DFT results

* shorted Hf0.5Zr0.5O2-based FeCAP (Pca21 phase, (001) orientation) with Ni(001) electrodes, 6-cation-plane slab with ordered cations, fcc Ni epitaxially strained to the slab, atomically abrupt contacts, no domain walls, zero of polarization at cubic fluorite: r2SCAN+rVV10 (remark: not checked against measurements) minimum in-plane principal strain applied to the electrode to match the film (positive for tension) -3.2 %, principal strain ε_max of the electrode constrained to the film lattice (negative if compressive) 0.8 %